Simulation summary

We ran TASK on the (1 1 0) face of zirconium lead oxide (ZrPbO4) (I4_1md) (7.4 Å thin film) and found that its valence band maximum below the vacuum level is 7.8 eV.

We ran DFT (PBEsol) on a neutral Br vacancy in a sheet of RhPoBr (36-atom cell) and found that its electron affinity is 4.3 eV.

When neutral antisite Pd on the Mg sublattice (PdMg) in intermetallic Mg2PdBi (P4/mmm) (32-site supercell) is calculated with r2SCAN meta-GGA, the DOS within ~0.4 eV of EF is 0.323 states/eV per atom.

When lithium copper gallium selenide (LiCuGa2Se4) (I-42m) is calculated with PBEsol+D3, the average volume per atom is 22 Å3/atom.

When iron aluminum germanide (FeAl6Ge2) (P-62m) is calculated with r2SCAN+rVV10, the calculated energy band gap is 0.0 eV.

We ran TM on a F-on-O substitution (FO) (site 1 of 7) in Al2GeO9Ti2 (C2/m) (1 out of 18) (remark: doubtful: it includes the strain energy of another functional's geometry) and found that its energy of substitution is 0.6 eV.

When the (100) surface of BaLaSi2 (Cmcm) (6.8 Å film) is calculated with r2SCAN+rVV10, the DOS within ~0.2 eV of EF is 0.822 states/eV per atom.

When intermetallic Sc5Ir3 (P-1) is calculated with HSE06 hybrid DFT, the DOS within ~0.4 eV of EF is 0.508 states/eV per atom.